First-principles data

Formula  Symmetry  Case  Theory  Remark  Result
hexagonal BN  -  H-vacancy pair (H_i–Vac_N), experimental lattice parameters, q = +1, S = 1/2, approximately Cs symmetry  PBEsol on HSE06 geometries  this charge is never the stable one  integrated spin density summed over all B sites 0.72 electrons; integrated spin density summed over all H sites 0.13 electrons; integrated spin density summed over all N sites 0.15 electrons
alpha-quartz O2Si  P3_221, no. 154  P-B pair (P_Si–B_Si), q = -1, S = 1/2, approximately C1 symmetry  HSE  this charge is never the stable one  integrated spin density summed over all B sites 0.00 electrons; integrated spin density summed over all O sites 0.47 electrons; integrated spin density summed over all P sites 0.51 electrons; integrated spin density summed over all Si sites 0.01 electrons